First-principles data

According to r²SCAN+rVV10, the band of the antisymmetric Al-F stretch of F bonded to two Al (mixed with the motion of the slab's own bonds; skeletal bend at Al bonded to three F and three O; the lower in wavenumber of 2 such; 8 modes per cell) on fluorinated α-Al2O3(0001), with 15.3 bridging F per nm² (A_cell = 1.4 nm²) (remark: such values missed their lab check in r2SCAN+rVV10; less sure, as it couples to atoms that were held) has an intensity-weighted mean harmonic frequency of 504 1/cm.

According to r²SCAN + a Boltzmann size-effect model, C14 ReBe2 (J ∥ [-12-10] on (10-10), single crystal, Fuchs-Sondheimer-type diffuse surfaces with p = 0) (remark: not checked against measurements; its bulk resistivity comes from a calculation that missed its lab check) has a line resistivity at 295 K (5 nm CD, aspect ratio 1) of 37.4 uOhm cm, a line resistivity at 295 K (10 nm CD, aspect ratio 1) of 27.2 uOhm cm and a line resistivity at 295 K (20 nm CD, aspect ratio 1) of 22.0 uOhm cm.